DFT results

Zn7S6Se (Imm2) by LDA -> harmonic mean of the directional hole effective masses 0.377 m0
Al4PAs3 (Cm) by PBEsol -> harmonic mean of the directional hole effective masses 0.319 m0, isotropic shear modulus μ (Hill approximation) 39.43 GPa, VRH Young's modulus 100.8 GPa, Voigt-Reuss-Hill Poisson ratio ν_VRH 0.278, Vickers hardness H_V from an empirical formula 5.954 GPa
WMoSe4 (Pmmn) by GFN1-xTB (tight binding) -> harmonic mean of the directional hole effective masses 1.091 m0
Sn5ZnO6 (P4mm) by optB88-vdW -> harmonic mean of the directional hole effective masses 1.401 m0
scheelite-type ZrSiO4, +2% biaxial strain in (100), no Poisson relaxation by PBEsol -> harmonic mean of the directional hole effective masses 1.466 m0, E_strained − E_unstrained 11.75 meV/atom, mean biaxial stress (tension positive) 9.665 GPa
thenardite (Na2SO4) (Fddd) by PBEsol (remark: doubtful) -> harmonic mean of the directional hole effective masses 4.105 m0
MgZnSi2N4 (P21), -4.5% strain applied along the [001] axis by GLLB-SC (remark: doubtful) -> harmonic mean of the directional hole effective masses 1.542 m0
LaN3O9 (C2221) by PBEsol (remark: doubtful) -> harmonic mean of the directional hole effective masses 1.389 m0
AlB5N3As3 (C2) by GFN1-xTB (tight binding) -> harmonic mean of the directional hole effective masses 0.939 m0
CdMnSeTe (R3m), uniaxial [0001] strain of +2%, laterally clamped by PBEsol (remark: not the ground state) -> harmonic mean of the directional hole effective masses 0.109 m0, largest local magnetic moment (spin contribution) 4.263 Bohr magnetons, E_strained − E_unstrained 2.261 meV/atom, σ_uniaxial (tensile > 0) 1.341 GPa
LiZnP (F-43m), uniaxial [110] strain of +2.25%, laterally clamped by WC -> harmonic mean of the directional hole effective masses 0.217 m0
YScInN3 (C2/m), at p = 12 GPa by r2SCAN -> harmonic mean of the directional hole effective masses 0.572 m0
GeSi5N8 (I-4), -0.8% isotropic strain within the (001) plane by PBEsol (remark: doubtful) -> harmonic mean of the directional hole effective masses 1.281 m0
MgCd2S3 (P63mc), +2% biaxial strain in the (10-10) plane, other dimensions held by LDA -> harmonic mean of the directional hole effective masses 0.377 m0, E_strained − E_unstrained 7.777 meV/atom, mean biaxial stress (tension positive) 2.521 GPa
CsPbCl2Br perovskite (P4/mmm), -1% strain applied along the [100] axis by revPBE -> harmonic mean of the directional hole effective masses 0.179 m0
NaAg4Br5 (C2/m), +2.4% biaxial strain in the (001) plane, other dimensions held by WC (remark: doubtful) -> harmonic mean of the directional hole effective masses 0.700 m0